The Os_Zr defect in monoclinic zirconium(IV) oxide (P2_1/c, monoclinic) (charge +2, spin 1, about C1 symmetry, nucleus: Zr with 7 O at 2.04 to 2.27 Å, 3.46 Å from the atom with the most spin) was studied in DFT-HSE06 (remark: not checked against measurements), where its quadrupole coupling eQVzz/h of ⁹¹Zr equals -28.2 MHz and its field-gradient asymmetry η equals 0.35.

The (W_Hf–Al_Hf) defect complex in ordered Hf0.5Zr0.5O2 (Pc, monoclinic) (polar orthorhombic phase, Hf and Zr in alternate (001) planes, charge 0, spin 1/2, about C1 symmetry, nucleus: Zr with 7 O at 2.01 to 2.35 Å, 3.46 Å from the atom with the most spin) was studied in DD-PBE0 on HSE06 geometries (remark: not checked against measurements), where its quadrupole coupling eQVzz/h of ⁹¹Zr equals -28.2 MHz.